Simulation summary

We ran r²SCAN on Zn2CdMg2S5 in I-4m2, No. 119 and found that its reciprocal of the direction-averaged inverse hole effective mass is 0.590 m0. We ran LDA on HfZn2O4 in C2/m, No. 12 (-0.5% biaxial strain in the (010) plane) and found that its theoretical min. direct gap is 2.761 eV. When LaRb3F6 in C2/m, No. 12 is calculated with SevenNet-0 (machine-learned potential), the E_form is -3.28 eV atom⁻¹. When Ti2Zr2GeSi in P4mm, No. 99 is calculated with HSE06 (remark: without LO-TO splitting), the highest-frequency Γ mode without LO–TO splitting is 353 cm⁻¹.